RPBE//rev-vdW-DF2 gives SiH* dissociation to H* and Si* on the W(110) surface (remark: the saddle is mainly another motion than the bond's breaking) an activation barrier from the adsorbed reactant of 0.38 eV.
rev-vdW-DF2 gives loss of one Cl atom from adsorbed SiBr2Cl to the surface, forming SiBr2* and Cl*, on Si-terminated WSi2(112) in the tetragonal phase (remark: this method missed its lab check) an activation barrier from the adsorbed reactant of 0.19 eV.
rev-vdW-DF2 gives the reaction Al(dmap)* → Al* + dmap* on Al/Ni-terminated NiAl(110) (dmap: 1-dimethylamino-2-propoxide) (remark: this method missed its lab check; DFT didn't follow the whole path) an activation barrier from the adsorbed reactant of 1.75 eV.
optB88-vdW//rev-vdW-DF2 gives HCl_ads → Cl_ads + H_ads on CoSi2(111), Si-terminated (remark: the same calculation in rev-vdW-DF2 missed its lab check) an activation barrier from the adsorbed reactant of 0.27 eV and an energy of the transition state relative to the gas-phase reactant of 0.02 eV.